Computed values

Q: What does r2SCAN + SOC give for Co$_4$Ga$_3$Ge (R3)?
A: The magnetocrystalline anisotropy coefficient is 0.21 MJ/m³, the magnetic anisotropy energy (MAE) is 0.032 meV per magnetic atom, the anisotropy field is 1.4 T, the hardness parameter κ is 1.34 and the upper bound on (BH)_max is 29 kJ/m³.

Q: What does r2SCAN give for CeAuCd (P-62m)?
A: The CIE 1976 a* coordinate is 4 and the chroma C* is 4.

Q: What does G0W0@HSE06 give for alpha-iron tetraphosphide (P2$_1$/c) (geometry optimized with r2SCAN)?
A: The calculated minimum direct energy gap is 1.91 eV.
Experiment gives FeP4 (P21/c) a band gap of 0.32 eV (monoclinic, 300 K, thermal gap, twice the resistivity activation energy, resistivity vs temperature).

Q: What does HSE06 + SOC give for Ge/Si$_{0.4375}$Ge$_{0.46875}$Sn$_{0.09375}$, strained to Ge (001) (remark: the electron barrier from the first layer into the second missed its lab check)?
A: The conduction band offset ΔE$_c$ (positive if lower in the first layer) is -0.084 eV.

Q: What does r2SCAN give for the 193Ir Mössbauer resonance in CaEu$_2$IrO$_6$ (P2$_1$/c)?
A: The quadrupole splitting (QS) at the Ir site is -1.72 mm/s, the zz component of the Ir electric-field-gradient tensor in its principal axis system is -10.9 ×10²¹ V/m² and the quadrupole asymmetry parameter for iridium is 0.36.

Q: What does r2SCAN+rVV10 give for a cubic Cu$_3$NbSe$_4$ (100)/cubic SrTiO$_3$ (100) junction?
A: The W$_{sep}$ is 0.73 J m⁻² and the interfacial dipole shift is 0.30 eV.

Task: estimate the HSE06 result for a defect pair of Y incorporated on the Sn sublattice and Y incorporated on the Sn sublattice in α-tin monoxide (P4/nmm).
Answer: E$_{bind}$ for ($\mathrm{Y_{Sn}}$–$\mathrm{Y_{Sn}}$)$^{0}$ from $\mathrm{Y_{Sn}}^{+}$ + $\mathrm{Y_{Sn}}^{+}$ + 2 e⁻ (energy cost of separating the pair) 0.78 eV

Q: What does r2SCAN give for CaIrSb$_2$ (P4/nmm)?
A: The zz component of the Ir electric-field-gradient tensor in its principal axis system is -3.95 ×10²¹ V/m² and the quadrupole asymmetry parameter for iridium is 0.00.

Q: What does r2SCAN + SOC give for V$_5$RhIr$_4$ (P4/mmm)?
A: The magnetocrystalline anisotropy coefficient is 0.39 MJ/m³, the magnetic anisotropy energy (MAE) is 0.11 meV per magnetic atom, the anisotropy field is 4.1 T, the hardness parameter κ is 2.94 and the upper bound on (BH)_max is 11 kJ/m³.

Q: What does r2SCAN give for WPdPt (Imm2)?
A: The zz component of the W electric-field-gradient tensor in its principal axis system is -5.84 ×10²¹ V/m² and the quadrupole asymmetry parameter for tungsten is 0.84.

Q: What does r2SCAN+rVV10 give for a rhombohedral Bi (01-12)/SiO$_2$ (101) [I-42d] junction?
A: The d$_{min}$ (film–substrate) is 3.50 Å and the interfacial dipole shift is 0.06 eV.

Q: What does r2SCAN + SOC give for Ni$_9$ZnAs$_2$ (I4/mmm)?
A: The magnetocrystalline anisotropy coefficient is 0.29 MJ/m³ and the magnetic anisotropy energy (MAE) is 0.048 meV per magnetic atom.